Simulation summary

Calculations on a neutral Si vacancy in SrNiSi3 (I4mm) with r2SCAN yield a formation energy of a vacancy of the most electronegative species of 1.08 eV and a total magnetic moment change ΔM upon vacancy formation of 0.00 μB.